Simulation summary

r²SCAN+rVV10 with HSE06 band edges gives Cmce CoGe2(111) on P63mc AlN(10-10), fit 4 (remark: this method failed a lab check: a barrier's change between two metals on one substrate) an electron injection barrier of 2.36 eV and a hole injection barrier of 3.28 eV. r²SCAN+rVV10 with HSE06 band edges predicts that KO(111) contacted by LiPd(10-11) (remark: this method failed a lab check: a barrier's change between two metals on one substrate) has an electron injection barrier of 2.95 eV and a hole injection barrier of 1.29 eV. r²SCAN+rVV10 with HSE06 band edges predicts that Fm-3m Al(110) on P4/nmm LaCuOSe(102), fit 3 (remark: this method failed a lab check: a barrier's change between two metals on one substrate) has an electron injection barrier of 1.24 eV and a hole injection barrier of 1.38 eV. r²SCAN+rVV10 with HSE06 band edges gives Fm-3m NdSb(100) on P-4m2 InGaSb2(001) [zincblende (100)] (remark: this method failed a lab check: a barrier's change between two metals on one substrate; 4f levels left out) an electron injection barrier of 0.362 eV and a hole injection barrier of -0.249 eV.